Formula	Symmetry	Case	Functional	DOS near E_F (about ±0.4 eV) [states/eV per atom]
β-Ti3Au	Pm-3n	Ni substituting for Au, 12.5% Ni	HSE12s	0.746
TiSi₂	P3₂12	Li at the Si position, 1 of 18 replaced	HSE06	0.349
Sn₃InTi₁₂	Pmmm	neutral Ti monovacancy (site 4 of 5), 32-atom supercell	r²SCAN+SOC	1.381
Cu₃AsSe₄	P-43m	P at the Se position, doped with 12.5% phosphorus	r2SCAN	0.449